First-principles data

Within PET-OMat-S+D3(BJ) (machine-learned potential), calcium trisulfide (Aea2, #41) is found to have a lowest optical phonon at the zone centre (negative if imaginary) of -26.75 cm⁻¹.